[LDA] ZrNbAlC [P-6m2], (11-20) surface, 7.9 Å film: work function = 3.11 eV
[HSE06] CaZrP₂, (112̄0)-cut slab, film thickness ~9 Å, plane indexed on the ordered lattice, Mg replacing the outermost Ca atoms: computed band gap = 0.22 eV
[PBEsol] Pt2Sn3 [P63/mmc], Rh substituting for Sn (6-fold site), 5.56% Rh: density of states within about 0.4 eV of the Fermi level = 0.393 states/eV per atom
[HSE06] Y3Sc2InN6 [Cm], La substituting for Y (site 2 of 3), 1 in 6 (remark: doubtful: it includes the strain energy of another functional's geometry): substitution energy = 1.73 eV